DFT results

Compound, Symmetry, System, Method, Remark, Result
LiCoF4, P21/c, "(010) surface, 7.2 Å film", r²SCAN, not the ground state; doubtful, total magnetic moment per atom 0.56 μB/atom
CaSrGe(001) surface, Pnma, thickness t = 13.8 Å, PBE, -, average nearest-neighbor distance ⟨d_NN⟩ 3.088 Å; height difference between the highest and lowest nuclei in the film 12.35 Å; shortest interatomic distance 3.001 Å
KCd4P3, R-3m, "neutral P vacancy (4-fold site), under -3% of biaxial strain in the (0001) plane, 32-atom cell, from the pure elements", PET-OMat-S+D3(BJ) (machine-learned potential), -, formation energy E_f 0.97 eV
LuKF4(11-20) surface, R-3m, thickness t = 5.9 Å, PBE, -, ionisation energy 7.87 eV
SiGe2N4(010) surface, P21/m, thickness t = 4.5 Å, WC, -, electron affinity (EA) 5.39 eV
Sn2VS6, C2/m, "free-standing 2D crystal, 2L", r2SCAN+rVV10, -, total magnetic moment per atom 0.11 μB/atom
Ge5SiP6, Cm, "sheet, 2 layers", HSE06@PBE, -, calculated lowest direct band-gap energy E_dir 1.518 eV
Si2CGe, Cm, "+2% biaxial strain in the (10-10) plane, indexed on the ordered cell", PBE, -, length of lattice vector a 5.891 Å; lattice constant b 3.535 Å; length of lattice vector c 6.099 Å
orthorhombic SnCa2, -, -, PBE, -, volume per atom 32.0 Å3/atom
YScN2, Pmmn, -, PET-MAD-S 1.6 (machine-learned potential), -, incompressibility 163 GPa
2H-SnS2, P-3m1, "sheet, 3 layers", PBE+D3(BJ), -, cleaving energy 0.34 J/m^2
CdBe3S3Se(11-20) surface, R3m, thickness t = 5.4 Å, r²SCAN, -, E_surf 0.34 J/m^2